Nb2IrSi2 (C2/m), silicon-site aluminum (AlSi) (next to 1 Ir, 7 Nb and 1 Si), 1 in 12
functional: PBEsol
substitution energy: 0.87 eV

TaNi3Al2 (P4/mmm)
functional: r2SCAN
remark: doubtful: the average over energy may be far from the value at the Fermi level itself, and can even change the other way
density of states within about 0.4 eV of the Fermi level: 0.635 states/eV per atom

KLiZnTe2 (C2/m)
functional: LDA
remark: doubtful: it includes the strain energy of another functional's geometry
formation energy: -0.79 eV per atom

Rb2MnI6 (Fm-3m), neutral iodine vacancy (VI), 36-atom cell, from the pure elements
functional: PBEsol
formation energy: 0.46 eV

alpha-PbO2-type germania
functional: evGW0@r2SCAN
calculated widest gap near the Fermi level: 4.648 eV
calculated gap between filled and empty levels: 4.648 eV
observed: GeO2 (rutile, P42/mnm): band gap = 4.68 eV

TaNb3O10 (P1), neutral oxygen vacancy (VO) (site 10 of 10), 28-atom cell
functional: HSE06
mean outward shift of the defect site's first shell of neighbours: -0.005 Å
largest shift of a host atom: 0.227 Å

MnGaGe (I4/mmm), neutral germanium vacancy (VGe), 30-atom cell, from the pure elements
functional: MACE-MPA-0 (machine-learned potential)
formation energy: 1.65 eV

Y3CuO (Cmcm), neutral oxygen vacancy (VO), 30-atom cell
functional: HSEsol
density of states within about 0.4 eV of the Fermi level: 0.670 states/eV per atom

HfZrSbAs(11-20) surface (P-3m1), 3.9 Å film
functional: HSE06
calculated band gap: 0.00 eV

D019 WIr3 (P63/mmc), Fe substituting for W, 1 in 6
functional: MACE-MPA-0 (machine-learned potential)
substitution energy: 1.12 eV

Ir2Si(100) surface (Pnma), 10.5 Å film
functional: r2SCAN
density of states within about 0.2 eV of the Fermi level: 0.612 states/eV per atom

Cd2ZnTe3 (P1), neutral zinc vacancy (VZn), 36-atom cell, from the pure elements
functional: vdW-DF3-opt1
remark: doubtful: it includes the strain energy of another functional's geometry
formation energy: 2.21 eV